Simulation summary

An O atom (neighbours Zn at 1.91 Å (which has 3 O), Zn at 2.06 Å (4 O), In at 2.11 Å (6 O), In at 2.17 Å (6 O); 3.09 Å from the defect) at an O vacancy with one H 2.8 Å away (charge 0; as H on metal; the missing O was bonded to 1 Ga and 3 Zn; the metals nearest to the vacant site are Zn at 1.9 Å, In at 2.2 Å, Zn at 2.6 Å, Zn at 2.7 Å and Zn at 3.1 Å) in a-InGaZnO4 (cooling rate 3 K/ps) was studied in DFT (r2SCAN) (remark: a learned potential made the glass; it may ionize in a larger cell; this form is never the stable one in HSE06), where its site-projected s spin magnetisation (PAW sphere) equals 0.005 electrons and its n_p↑ − n_p↓ within the atomic PAW sphere equals 0.034 electrons. A Zn atom (neighbours O at 1.90, 1.95, 1.97 and 2.16 Å; nearest metal Ga at 2.71 Å; 4.21 Å from the defect) at an O vacancy holding one H (charge 0; as H on metal; the missing O was bonded to 3 Ga and 1 Zn; nearest metals Ga at 1.7 Å, Ga at 1.9 Å, Ga at 2.5 Å, Zn at 2.7 Å and Ga at 3.6 Å) in amorphous In-Ga-Zn oxide (In:Ga:Zn = 1:4:1) was studied in DFT (r2SCAN) (remark: a learned potential made the glass; it may ionize in a larger cell; this form is never the stable one in HSE06), where its site-projected s spin magnetisation (PAW sphere) equals 0.003 electrons, its n_p↑ − n_p↓ within the atomic PAW sphere equals 0.006 electrons and its atomic d spin population ρ_d within the PAW radius equals 0.012 electrons.